* CsRb3K2As2 in P3m1, trigonal, +1% uniaxial deformation along [0001]: PBEsol (remark: without LO-TO splitting) top optical phonon 127 cm-1
* Hf5Cu in P4/mmm, tetragonal: PBEsol volume 19.8 Å³/atom
* CrB-type YGe in Cmcm, orthorhombic, [010], [100] shear strain component = +3.6%: r2SCAN density of states within about 0.2 eV of the Fermi level 0.461 states/eV per atom, mean Fermi velocity 4.936 10⁵ m/s, energy relative to the unstrained cell 5.048 meV/atom, shear stress 1.966 GPa
* Ca2La4Pd3Pt3 in I4/mmm, tetragonal: HSE06 calculated band gap 0.00 eV
* HfZrO4 (hafnium zirconate) in Pc, monoclinic: r2SCAN energy of formation -3.77 eV/atom
* HgSc4Sb4S in R3m, rhombohedral: HSE06 calculated band gap 1.28 eV
* Cs2ScBiTe4 in P2/m, monoclinic: HSE06 (remark: doubtful) hole mass (harmonic mean over directions) 0.340 m_e
* BaMgAg2Au in Imm2: HSE06 calculated band gap 0.00 eV
* PoO2 (polonium(IV) oxide) in Fm-3m, cubic: HISS+SOC calculated smallest direct gap 4.286 eV
* CaF2-type nickel disilicide, +1% uniaxial deformation along [110]: optB88-vdW lowest optical phonon at the zone centre (negative if imaginary) 278.1 cm⁻¹
* CoRu3Pd4Si4 in I-42m, tetragonal: HSE06 (remark: doubtful) volume 14.1 Å³/atom
* W2NbMo5 in C2/m, monoclinic: r2SCAN density 12.23 g/cm³, mean distance to the nearest neighbour 2.745 Å, lattice constant a 6.344 Å, lattice constant b 8.961 Å, lattice constant c 5.492 Å, β of the conventional cell 125.1 °
* Ge2SeS2 in Cc, monoclinic: PBEsol (remark: without LO-TO splitting) top optical phonon 401 cm-1
* MoPt2 in Immm, orthorhombic, -3% uniaxial deformation along [010]: HSE06 density of states within about 0.2 eV of the Fermi level 0.468 states/eV per atom, mean Fermi velocity 6.378 10⁵ m/s, energy relative to the unstrained cell 12.55 meV/atom, uniaxial stress, positive in tension -8.863 GPa
* Pb3CdS2Se2 in R3m, rhombohedral: LDA (remark: without LO-TO splitting) top optical phonon 232 cm-1
* Ag5Cu3 in P4/mmm, tetragonal, +1.5% uniaxial deformation along [110]: PBEsol lowest optical phonon at the zone centre (negative if imaginary) 53.08 cm⁻¹
* ZrCu5Ga in P4/mmm: PBEsol lowest optical phonon at the zone centre (negative if imaginary) -53.29 cm⁻¹
* RhSn in P213: r2SCAN density of states within about 0.2 eV of the Fermi level 0.271 states/eV per atom
* NaAgAsCl6 in C2, monoclinic: LDA (remark: doubtful: the average over energy may be far from the value at the Fermi level itself, and can even change the other way) density of states within about 0.2 eV of the Fermi level 0.550 states/eV per atom
* CsNa2LaBr6 in R3: r2SCAN energy of formation -2.14 eV/atom
* infinite-layer SrCuO2 in P4/mmm, +1.2% uniaxial strain along [110]: MACE-MPA-0 (machine-learned potential) energy relative to the unstrained cell 1.472 meV/atom, uniaxial stress, positive in tension 2.883 GPa
* Nb2WTiC4 in P3m1, trigonal: r2SCAN-L density of states within about 0.2 eV of the Fermi level 0.596 states/eV per atom
* Hf3VAl2C2 in P3m1: MACE-MPA-0 (machine-learned potential) shear modulus (Hill average) 90.21 GPa, Young's modulus (Hill average) 224.4 GPa, elastic constant C11 264.6 GPa, elastic constant C12 85.06 GPa, elastic constant C13 87.39 GPa, elastic constant C33 264.5 GPa
* La4Rh4PbSi3 in I4mm, tetragonal: PET-MAD-S 1.6 (machine-learned potential) energy of formation -0.87 eV/atom